Calculated properties

We ran r2SCAN+rVV10 on SnPS3 (space group R-3) and found that its calculated energy band gap is 1.66 eV.

When HfZr3O (space group Pm-3m) is calculated with DFT-PBEsol, the calculated energy band gap is 0.00 eV.

When IrPt3 (space group Cmmm) is calculated with DFT-r2SCAN, the calculated energy band gap is 0.00 eV.

When TiNb (space group Fd-3m) is calculated with HSE12s, the calculated energy band gap is 0.00 eV.

As measured, AgAlS2 (I-42d) has a band gap of 3.13 eV (chalcopyrite). We ran DFT-r2SCAN on chalcopyrite AgAlS2 (space group I-42d) and found that its calculated energy band gap is 2.50 eV.

We ran r2SCAN+D4 on NaAg4Cl5 (space group I4/mmm) and found that its calculated energy band gap is 1.72 eV.

We ran revPBE0 on LiIrSe2 (space group R-3m) and found that its calculated energy band gap is 2.48 eV.

When TiRu4Al3 (space group I4/mmm) is calculated with HSEsol, the calculated energy band gap is 0.00 eV.

When SrCa2P2 (space group P-3m1) is calculated with DSH, the calculated energy band gap is 2.76 eV.

We ran HSEsol on GaAlB3N5 (space group R3m) (-0.75% biaxial strain in the (0001) plane) and found that its calculated energy band gap is 3.38 eV.

When Ca4TeSI2 (space group P2/m) is calculated with DFT (LDA), the calculated energy band gap is 0.00 eV.

When IrPd (space group R-3m) is calculated with HISS, the calculated energy band gap is 0.00 eV.

In experiments on unstrained RuAsS (arsenopyrite type, P21/c), the optical gap is 1.2 eV (298 K, approximate, diffuse reflectance). We ran DFT-HSE06 on RuAsS (space group P2_1/c) (in the RuAsSe lattice) and found that its calculated energy band gap is 1.60 eV.

When Nb2TiSnS8 (space group P-1) (-1.5% [001] uniaxial strain) is calculated with HSE06+D3(BJ), the calculated energy band gap is 0.00 eV.

Measurements on MoC (phase not stated) at ambient pressure find a band gap of 0 eV (a metal, no gap). We ran WC on γ'-molybdenum monocarbide (at 8 GPa) and found that its calculated energy band gap is 0.00 eV.

When Ni2B (I4/mcm) at ambient pressure is measured, the band gap is 0 eV (metallic, no gap). When dinickel boride (Ni2B) (space group I4/mcm) (at 8 GPa) is calculated with DFT-r2SCAN, the calculated energy band gap is 0.00 eV.

When Y2ScAg (space group P4mm) (in the Y2ScZn lattice) is calculated with DFT-HSE06, the calculated energy band gap is 0.00 eV.

We ran OFR2 on Ta3Mo3Pt2 (space group R32) and found that its calculated energy band gap is 0.00 eV.

In experiments on unstrained Pd4Se (P-421c), the band gap is 0 eV (a metal, no gap). We ran SCAN+rVV10 on Pd4Se (space group P-42_1c) ((001)-plane biaxial strain: -3%, cell clamped out of plane) and found that its calculated energy band gap is 0.00 eV.

We ran HSEsol on ordered ZrZnGa0.5Al0.5 (space group P-6m2) and found that its calculated energy band gap is 0.00 eV.

We ran DFT-HSE06 on MnWF6 (space group R-3) (remark: doubtful) and found that its calculated energy band gap is 1.95 eV.

When Cs2Bi2O5 (space group P1) (-1.5% [100] uniaxial strain) is calculated with HSEsol, the calculated energy band gap is 2.40 eV.

We ran evGW0@r2SCAN on ordered PbMgS1.5Se0.5 (space group Pmm2) and found that its calculated energy band gap is 1.74 eV.

We ran DFT (LDA) on Cd6Ga2N (space group Fm-3m) (on the lattice of Mg6Ga2N) and found that its calculated energy band gap is 0.00 eV.